First-principles data

[PET-OMat-S (machine-learned potential)] Cd₅S₂Se₃ (space group R3m), -0.5% biaxial strain in the (0001) plane: minimum optical phonon frequency ω_min at the Γ point (imaginary modes negative) = 25.71 1/cm
[r2SCAN meta-GGA] GaInNa₂Se₄ (space group I4̄), at 0.5 GPa: minimum optical phonon frequency ω_min at the Γ point (imaginary modes negative) = 54.04 1/cm
[DFT (PBEsol)] Sn₂Cd₂Sr (space group I4/mmm): minimum optical phonon frequency ω_min at the Γ point (imaginary modes negative) = -35.82 1/cm
[DFT (PBEsol)] ZnBAlS4 (space group I-4): minimum optical phonon frequency ω_min at the Γ point (imaginary modes negative) = 119.6 1/cm, average electronic part of the relative permittivity = 5.773, direction-averaged lattice contribution to the thermal conductivity at 300 K = 12.92 W/mK, κ_L (⊥ c, 300 K) = 11.52 W/mK, lattice thermal conductivity in the c direction at 300 K = 15.70 W/mK, orientation-averaged phonon thermal conductivity at 300 K for isotopically pure material = 13.22 W/mK
[r2SCAN meta-GGA] Sr3TaVO8 (space group R3m), on the lattice of Sr3VAsO8: minimum optical phonon frequency ω_min at the Γ point (imaginary modes negative) = -143.1 1/cm, average electronic part of the relative permittivity = 3.582, n_avg (long-wavelength limit, mean over directions) = 1.893, optical anisotropy Δn (n_e − n_o) = 0.024
[HSE12] CdBr₃ (space group C2): minimum optical phonon frequency ω_min at the Γ point (imaginary modes negative) = 18.47 1/cm
[WC] Rb₃CsTe₂ (space group P4̄m2): minimum optical phonon frequency ω_min at the Γ point (imaginary modes negative) = 43.01 1/cm
[r2SCAN meta-GGA] Ru₇Ti (space group Fm3̄m): minimum optical phonon frequency ω_min at the Γ point (imaginary modes negative) = 48.51 1/cm
[r2SCAN meta-GGA] Pb₃Pt₄Ti₄Si (space group Amm2): minimum optical phonon frequency ω_min at the Γ point (imaginary modes negative) = 65.57 1/cm, direction-averaged lattice contribution to the thermal conductivity at 300 K = 7.510 W/mK, orientation-averaged phonon thermal conductivity at 300 K for isotopically pure material = 7.547 W/mK
[rVV10] VCaBr₅Cl (space group P1): minimum optical phonon frequency ω_min at the Γ point (imaginary modes negative) = 22.06 1/cm
[r2SCAN meta-GGA] Pb4Se3Te (space group R-3m): minimum optical phonon frequency ω_min at the Γ point (imaginary modes negative) = 21.52 1/cm
[DFT (PBEsol)] PtPd₂Cs₂Se₄ (space group Fmmm), -1.5% biaxial strain in the (010) plane: minimum optical phonon frequency ω_min at the Γ point (imaginary modes negative) = 44.01 1/cm